r2SCAN run on Cs2Te3 in Immm finished: energy of formation = -0.9 eV per atom
r2SCAN run on Rh3Si in I4/mcm, (101) facet, 6.5 Å thick film finished: mean distance to the nearest neighbour = 2.386 Å, distance between the film's outermost nuclei = 4.642 Å, shortest distance between two atoms = 2.334 Å